A Zn atom (bonded to 4 O; 3.90 Å from the defect) at two interstitial H from a split H2 (charge 0; as one H on metal and a hydroxyl; the metals nearest to either H are Zn at 1.8 Å, In at 2.0 Å, Zn at 2.5 Å, In at 2.6 Å and In at 2.6 Å) in amorphous oxide of In and Zn in the atomic ratio 2:1 was studied in HSE06 on r²SCAN geometries (remark: such values missed their lab check; a learned potential made the glass), where its ⁶⁷Zn quadrupolar coupling constant C_Q equals -19.2 MHz. Within HSE06 on r²SCAN geometries, a Zn atom (bonded to 4 O; 3.39 Å from the defect) at interstitial H (charge -1; as H on metal; nearest metals Zn at 1.7 Å, Ga at 1.7 Å, Zn at 2.7 Å, Zn at 3.0 Å and Zn at 3.1 Å) in amorphous Ga-Zn oxide (Ga:Zn = 1:2) (remark: such values missed their lab check; a learned potential made the glass; usually not the lowest form at this charge) is found to have a ⁶⁷Zn quadrupolar coupling constant C_Q of 23.8 MHz. A Zn atom (bonded to 4 O; 3.74 Å from the defect) at an O vacancy with one H 2.6 Å away (charge -1; as H on metal; the missing O was bonded to 2 In and 1 Zn; the metals nearest to the vacant site are In at 1.5 Å, In at 1.9 Å, Zn at 3.3 Å, Zn at 3.4 Å and Zn at 3.5 Å) in low-density a-InGaZnO4 (ρ = 5.53 g/cm³) was studied in HSE06 on r²SCAN geometries (remark: such values missed their lab check; a learned potential made the glass; the structure isn't a minimum in HSE06; metals trap two of the electrons, and in HSE06 such forms are almost never as stable as charge +1; the sign means little, as η is near 1), where its ⁶⁷Zn quadrupolar coupling constant C_Q equals -18.4 MHz. Within HSE06 on r²SCAN geometries, a Zn atom (bonded to 4 O; to 5 O without the defect; 2.36 Å from the defect) at an O vacancy (charge 0; the missing O was bonded to 4 Zn; nearest metals Zn at 1.5 Å, Zn at 1.7 Å, Zn at 2.4 Å, Zn at 2.9 Å and Zn at 3.0 Å) in amorphous oxide of Ga and Zn in the atomic ratio 1:5 (remark: such values missed their lab check; a learned potential made the glass; includes a lasting rearrangement of the glass) is found to have a ⁶⁷Zn quadrupolar coupling constant C_Q of -24.2 MHz. A Zn atom (bonded to 4 O at 1.91 to 1.97 Å) in amorphous oxide of In and Zn in the atomic ratio 1:2 (defect-free, melt-quenched sample 4) was studied in r²SCAN with semicore states (remark: such values missed their lab check; a learned potential made the glass), where its ⁶⁷Zn quadrupolar coupling constant C_Q equals 20.7 MHz. Within LAK on r²SCAN geometries, a Zn atom (bonded to 4 O; 3.44 Å from the defect) at an O vacancy holding one H (charge +1; as H on metal; the missing O was bonded to 1 Ga and 3 Zn; nearest metals Ga at 1.7 Å, Zn at 2.0 Å, Zn at 2.1 Å, Zn at 2.6 Å and Zn at 3.4 Å) in amorphous In-Ga-Zn oxide (In:Ga:Zn = 1:3:6) (remark: such values missed their lab check; a learned potential made the glass) is found to have a ⁶⁷Zn quadrupolar coupling constant C_Q of 17.7 MHz. A Zn atom (bonded to 4 O; 2.87 Å from the defect) at interstitial H (charge -1; as H on metal; nearest metals Ga at 1.5 Å, Zn at 2.1 Å, Ga at 2.7 Å, Zn at 2.9 Å and Ga at 3.1 Å) in amorphous oxide of Ga and Zn in the atomic ratio 1:1 was studied in LAK on r²SCAN geometries (remark: such values missed their lab check; a learned potential made the glass; usually not the lowest form at this charge; includes a lasting rearrangement of the glass), where its ⁶⁷Zn quadrupolar coupling constant C_Q equals 20.7 MHz. Within r²SCAN with semicore states, a Zn atom (bonded to 4 O at 1.91 to 2.15 Å) in amorphous In-Ga-Zn oxide (In:Ga:Zn = 3:2:1) (defect-free, quenched sample 3) (remark: such values missed their lab check; a learned potential made the glass) is found to have a ⁶⁷Zn quadrupolar coupling constant C_Q of 30.5 MHz.